the product complex of the gas-phase ligand exchange TiF4 + Al(CH3)3 → Ti(CH3)F3 + Al(CH3)2F, singlet by ωB97X-D3(BJ) → entropy relative to the separated reactants at 298 K and 1 bar -153.1 J/(mol K), bond length d_F–Al of the additional bond between the two reacting species 1.84 angstrom, MBO of the extra F–Al bond between the two reactants 0.54, Hirshfeld fragment charge (first reactant) -0.14 e
reactant complex of the gas-phase abstraction Ru(PhEt)(chd) + CH3 → Ru(cyclo[C(CHCH3)CHCHCHCHCH])(chd) + CH4, doublet; PhEt: ethylbenzene, chd: 1,3-cyclohexadiene by ωB97X-D3(BJ) → entropy relative to the separated reactants at 298 K and 1 bar -108.3 J/(mol K), Hirshfeld fragment charge (first reactant) -0.01 e, summed atomic spin populations Σρ_spin of the reactant 1 fragment 0.03
the product complex of the gas-phase ligand exchange ZrF4 + SiH2Cl2 → ZrClF3 + SiH2ClF, singlet by ωB97X-D3(BJ) → entropy relative to the separated reactants at 298 K and 1 bar -136.3 J/(mol K), Hirshfeld fragment charge (first reactant) -0.05 e
ligand-transfer intermediate in the gas-phase reaction TaBr5 + Al(CH3)2Cl → TaBr4Cl + Al(CH3)2Br, 2S+1 = 1, both reactant-side and product-side bonds present by ωB97X-D3(BJ) → entropy relative to the separated reactants at 298 K and 1 bar -183.5 J/(mol K), Hirshfeld fragment charge (first reactant) 0.03 e
reactant complex for gas-phase abstraction from ScCl3 by CH3 to give ScCl2 and CH3Cl, in the doublet electronic state by ωB97X-D3(BJ) → entropy relative to the separated reactants at 298 K and 1 bar -114.7 J/(mol K), bond length d_Sc–C of the additional bond between the two reacting species 2.53 angstrom, MBO of the extra Sc–C bond between the two reactants 0.41, Hirshfeld fragment charge (first reactant) -0.24 e, summed atomic spin populations Σρ_spin of the reactant 1 fragment 0.16
reactant complex of the gas-phase abstraction Al(N(CH3)2)3 + OH → Al(CH3NCH2)(N(CH3)2)2 + H2O, in the doublet electronic state by ωB97X-D3(BJ) → entropy relative to the separated reactants at 298 K and 1 bar -132.5 J/(mol K), bond length d_Al–O of the additional bond between the two reacting species 1.73 angstrom, MBO of the extra Al–O bond between the two reactants 1.16, Hirshfeld fragment charge (first reactant) 0.28 e, summed atomic spin populations Σρ_spin of the reactant 1 fragment 1.00
product complex for the gas-phase silylation reaction AlH(CH3)2 + Si2Cl6 → AlH(SiCl3)(CH3) + SiCl3CH3, S = 0 by ωB97X-D3(BJ) → entropy relative to the separated reactants at 298 K and 1 bar -167.6 J/(mol K), bond length d_Al–Cl of the additional bond between the two reacting species 2.50 angstrom, MBO of the extra Al–Cl bond between the two reactants 0.37, Hirshfeld fragment charge (first reactant) -0.02 e
reactant complex of the gas-phase ligand exchange Al(CH3CH(CH3)O)(CH3)2 + AlH3 → AlH(CH3CH(CH3)O)(CH3) + AlH2(CH3), S = 0 by ωB97X-D3(BJ) → entropy relative to the separated reactants at 298 K and 1 bar -173.9 J/(mol K), Al–Al distance (additional bond between the reactants) 2.68 angstrom, Mayer bond order for the extra Al-Al bond linking the two reactants 0.19, bond length d_O–Al of the additional bond between the two reacting species 1.83 angstrom, MBO of the extra O–Al bond between the two reactants 0.66, Hirshfeld fragment charge (first reactant) 0.08 e
product complex of the gas-phase oxygen transfer RuOF4 + CO → RuF4 + CO2, S = 0 by ωB97X-D3(BJ) → entropy relative to the separated reactants at 298 K and 1 bar -107.7 J/(mol K), O–O distance (additional bond between the reactants) 2.32 angstrom, Mayer bond order for the extra O-O bond linking the two reactants 0.22, Hirshfeld fragment charge (first reactant) -0.28 e
an intermediate of the gas-phase ligand exchange WF6 + Al(CH3)2Cl → WClF5 + Al(CH3)2F, singlet, with both the old and the new bonds by ωB97X-D3(BJ) → entropy relative to the separated reactants at 298 K and 1 bar -168.7 J/(mol K), Hirshfeld fragment charge (first reactant) -0.04 e
the reactant complex of the gas-phase protolysis MoO2F2 + CH3OH → MoO2(CH3O)F + HF, singlet by ωB97X-D3(BJ) → entropy relative to the separated reactants at 298 K and 1 bar -154.3 J/(mol K), Hirshfeld fragment charge (first reactant) -0.23 e
an intermediate of the gas-phase ligand exchange ZnCl2 + Al(C2H5)3 → Zn(C2H5)Cl + Al(C2H5)2Cl, singlet, with both the old and the new bonds by ωB97X-D3(BJ) → entropy relative to the separated reactants at 298 K and 1 bar -167.9 J/(mol K), Hirshfeld fragment charge (first reactant) -0.02 e
reactant complex of the gas-phase oxidative addition Rh(EtCp)(CO) + HCl → RhH(EtCp)Cl(CO), S = 0 by ωB97X-D3(BJ) → entropy relative to the separated reactants at 298 K and 1 bar -135.6 J/(mol K), Hirshfeld fragment charge (first reactant) -0.16 e
intermediate of the gas-phase ligand exchange Ir(acac)(CO)2 + BH3 → IrH(CO)2 + BH2OC(CH3)(CHC(CH3)(O)), singlet, with both the old and the new bonds; acac: acetylacetonate by ωB97X-D3(BJ) → entropy relative to the separated reactants at 298 K and 1 bar -134.4 J/(mol K), bond length d_Ir–B of the additional bond between the two reacting species 2.30 angstrom, MBO of the extra Ir–B bond between the two reactants 0.17, bond length d_Ir–H of the additional bond between the two reacting species 1.91 angstrom, MBO of the extra Ir–H bond between the two reactants 0.25, Hirshfeld fragment charge (first reactant) 0.16 e
prereaction complex for gas-phase formation of Sn(NH2NH)Cl and HCl from SnCl2 and N2H4 by protonolysis, S = 0 by ωB97X-D3(BJ) → entropy relative to the separated reactants at 298 K and 1 bar -152.7 J/(mol K), Hirshfeld fragment charge (first reactant) -0.24 e
reactant complex of the gas-phase reaction Al(CH3CH(CH3)O)(CH3)2 + Si(NH2)4 → Al(CH3)2(NH2) + Si(NH2)3(OCH(CH3)2), singlet; second reactant: a molecular model of an amino group; surface modeled: silicon nitride by ωB97X-D3(BJ) → entropy relative to the separated reactants at 298 K and 1 bar -202.8 J/(mol K), Hirshfeld fragment charge (first reactant) -0.25 e
reactant complex of the gas-phase protolysis Ir(acac)(cod) + HCl → Ir(cod)Cl + Hacac, singlet; Hacac: acetylacetone (enol), acac: acetylacetonate, cod: 1,5-cyclooctadiene by ωB97X-D3(BJ) → entropy relative to the separated reactants at 298 K and 1 bar -130.4 J/(mol K), bond length d_Ir–H of the additional bond between the two reacting species 2.13 angstrom, MBO of the extra Ir–H bond between the two reactants 0.16, Hirshfeld fragment charge (first reactant) 0.10 e
intermediate of the gas-phase silylation RuCp2 + SiH4 → Ru(SiH3)Cp + CpH, singlet spin state, its reacting bonds limited to the old ruthenium–carbon and the new ruthenium–silicon by ωB97X-D3(BJ) → entropy relative to the separated reactants at 298 K and 1 bar -118.8 J/(mol K), bond length d_Ru–H of the additional bond between the two reacting species 1.58 angstrom, MBO of the extra Ru–H bond between the two reactants 0.74, Hirshfeld fragment charge (first reactant) 0.22 e
reactant complex of the gas-phase abstraction Ru(cymene)(chd) + H → Ru(cyclo[CH2CHCHCHCHCH])(cymene) + H2, doublet; chd: 1,3-cyclohexadiene, cymene: p-cymene by ωB97X-D3(BJ) → entropy relative to the separated reactants at 298 K and 1 bar -94.6 J/(mol K), bond length d_Ru–H of the additional bond between the two reacting species 1.62 angstrom, MBO of the extra Ru–H bond between the two reactants 0.83, Hirshfeld fragment charge (first reactant) 0.10 e, summed atomic spin populations Σρ_spin of the reactant 1 fragment 0.91
product complex of the gas-phase reaction NH3 + Si(OH)3(Si(OH)3) → SiH(OH)3 + Si(OH)3(NH2), singlet; second reactant: a molecular model of an oxygen vacancy, which is an Si-Si bond; surface modeled: silica by ωB97X-D3(BJ) → entropy relative to the separated reactants at 298 K and 1 bar -152.8 J/(mol K), Hirshfeld fragment charge (first reactant) -0.10 e
reactant complex of the gas-phase reaction Mo(CO)5 + cyclo[NHSiH2NHSiH2] → MoH(cyclo[NSiH2NHSiH2])(CO)5, singlet; second reactant: a molecular model of a silazane ring of two Si; surface modeled: silicon nitride by ωB97X-D3(BJ) (remark: a structure keeps a stray imaginary mode) → entropy relative to the separated reactants at 298 K and 1 bar -172.4 J/(mol K)
reactant complex of the gas-phase abstraction Ir(MeCp)(chd) + H → Ir(cyclo[C(CH2)CHCHCHCH])(chd) + H2, doublet; chd: 1,3-cyclohexadiene by ωB97X-D3(BJ) → entropy relative to the separated reactants at 298 K and 1 bar -52.9 J/(mol K), Hirshfeld fragment charge (first reactant) -0.01 e, summed atomic spin populations Σρ_spin of the reactant 1 fragment 0.01
product-side complex on the gas-phase ligand-exchange pathway from MoF5 + SiH2Cl2 to MoClF4 + SiH2ClF, in the doublet electronic state by ωB97X-D3(BJ) → entropy relative to the separated reactants at 298 K and 1 bar -165.3 J/(mol K), Hirshfeld fragment charge (first reactant) -0.03 e, summed atomic spin populations Σρ_spin of the reactant 1 fragment 0.93
prereaction complex for gas-phase formation of WO2(HCOO)Cl and HCl from WO2Cl2 and HCOOH by protonolysis, S = 0 by ωB97X-D3(BJ) → entropy relative to the separated reactants at 298 K and 1 bar -170.2 J/(mol K), Hirshfeld fragment charge (first reactant) -0.12 e